## AgNbO3 in R3c, #161, shells: Ag 4d O 2p
PBEsol-1/2 on Ag 4d and O 2p results
difference between the direct and fundamental band gaps (PBEsol-1/2 on Ag 4d and O 2p): 0.06 eV